First-principles data

compound, system, functional, remark, O K-edge onset energy relative to that of the same atom in the defect-free cell [eV], O K-edge absorption centroid shift relative to the same atom without the defect [eV]
a-GaZnO (Ga:Zn = 1:2), "O atom (neighbours Zn at 1.92 Å (which has 4 O), Zn at 1.93 Å (4 O), Zn at 2.02 Å (3 O), Zn at 2.06 Å (5 O); 3.53 Å from the defect) at an O vacancy (charge 0; the missing O was bonded to 1 Ga and 3 Zn; nearest metals Zn at 1.7 Å, Zn at 1.8 Å, Zn at 1.9 Å, Ga at 3.0 Å and Zn at 3.2 Å)", r²SCAN with a full core hole, such values missed their lab check; a learned potential made the glass; includes a lasting rearrangement of the glass, -0.19, 0.11
amorphous In-Ga-Zn oxide (In:Ga:Zn = 2:1:3), "O atom (of a hydroxyl; neighbours Zn at 2.02 Å (which has 5 O), In at 2.17 Å (6 O), Zn at 2.18 Å (5 O); H at 0.981 Å; 0.98 Å from the defect) at interstitial H (charge +1; as a hydroxyl; nearest metals Zn at 2.4 Å, Ga at 2.4 Å, In at 2.4 Å, Zn at 2.6 Å and In at 2.7 Å)", r²SCAN with half a core hole, such values missed their lab check; a learned potential made the glass; includes a lasting rearrangement of the glass, 2.37, 1.55